Task: estimate the r2SCAN ΔSCF on r2SCAN+rVV10 geometries result for a surface Ru atom (bonded to 2 H and 9 Ru, and to C of the adsorbate; 0.1 Å above the adsorbate-free surface's top heavy atom; one of 2 alike) beside reacted CF (turned into CHF (with H from the slab, on Ru)) on Ru(0001) fully covered with fcc-site H (areal coverage of 0.99 per square nanometer) (remark: its lab check passed, but had no case like this; other products may be lower).
Answer: core-level Ru 3d5/2 binding energy (from the Fermi level, calibrated to one measured line) 279.87 eV, core-level Ru 3d5/2 binding-energy shift (relative to the substrate's own line) -0.12 eV, initial-state part of the Ru 3d5/2 shift (relative to the substrate's own line) -0.15 eV and final-state (screening) part of the Ru 3d5/2 shift (relative to the substrate's own line) 0.03 eV